First-principles data

Q: What does DFT (PBEsol) give for BeCd5Te6 (P3m1) (-1.2% biaxial strain in the (11-20) plane)?
A: The theoretical band gap is 0.9 eV.